Calculations on triplite-type Co2(PO4)F with r2SCAN+U yield an elastic modulus c44 of 57.1 GPa, an elastic modulus c55 of 52.3 GPa, an elastic modulus c66 of 43.1 GPa, an elastic modulus c15 of -4.6 GPa, an elastic modulus c25 of -9.7 GPa and an elastic modulus c35 of 9.1 GPa.